DFT results

r2SCAN run on cadmium diarsenide (I4_122, no. 98), Si incorporated on the As sublattice, substitution level 1/16 finished: a-axis lattice constant = 8.054 Å, cell length c = 4.693 Å, mean dopant-site bond length (CN = 4) = 2.488 Å, ΔV_atom/V_atom = -0.238 %
PBEsol+SOC run on hcp elemental ruthenium, (0001) slab, 12.9 Å thin film (remark: doubtful: it includes the strain energy of another functional's geometry) finished: surface energy γ = 3.00 J/m^2
PBE+rVV10L run on dinickel boride (I4/mcm, no. 140), (101) slab, 8.0 Å thin film finished: electronic density of states near the Fermi level (within about 0.2 eV) = 0.618 states/eV per atom
PBE run on aluminium orthophosphate (P2_1, no. 4) finished: a-axis lattice constant = 5.082 Å, lattice parameter b = 8.498 Å, cell length c = 5.162 Å, calculated density = 2.087 g/cm^3, mean nearest-neighbour distance = 1.579 Å, lattice parameter β (conventional cell) = 119.5 degrees; vs experimental value: AlPO4 (berlinite (α-quartz type), P3121): density 2.618 g/cm³ (298 K, X-ray diffraction)